Computed values

[DFT (PBEsol)] CsScTe₂ (No. 160): me* = 0.58 m0
[DFT (PBEsol)] InHHfF₆ (No. 1): me* = 0.78 m0
[MS2] LiRuF6 (P312) (remark: doubtful): me* = 6.01 m0
[DFT (r2SCAN)] LiCaAs (No. 129): me* = 0.24 m0